compound	theory	remark	result
GaP0.125Sb0.875/CdS0.625Se0.375 on InP(110)	HSE06 + spin-orbit coupling	-	VBO (first layer relative to the second layer) 1.806 eV; theoretical band gap of the first layer 0.630 eV; theoretical band gap of the second layer 1.755 eV
film of largely disordered ScY on a-ZrO$_2$, interfacial oxygen 2 nm⁻²	r²SCAN	a learned potential made the glass	separated-electrode WF 3.106 eV; unrelaxed work of separation 5.335 J/m2